First-principles data

Q: What does r2SCAN on HSE06 geometries give for a vacancy–Ga defect pair (V(N)–Ga(Al)) in wurtzite aluminum nitride (charge -2, spin 1/2, about Cs symmetry, nucleus: Al with 3 N at 1.99 to 2.01 Å, with the most spin) (remark: the isotropic part lacks core polarization)?
A: The isotropic hyperfine parameter a for ²⁷Al is 119 MHz and the ²⁷Al anisotropic hyperfine constant b (A∥ = a + 2b) is 12.5 MHz.

Task: estimate the DD-PBE0 on HSE06 geometries result for a Zr–La defect pair (Zr(Al)–La(Al)) in corundum (aluminum oxide) (charge 0, spin 1/2, about C3 symmetry, nucleus: Al with 6 O at 1.83 to 2.00 Å, 2.89 Å from the atom with the most spin, mean of 3 alike) (remark: the isotropic part lacks core polarization).
Answer: isotropic hyperfine parameter a for ²⁷Al 4.07 MHz and ²⁷Al anisotropic hyperfine constant b (A∥ = a + 2b) 0.49 MHz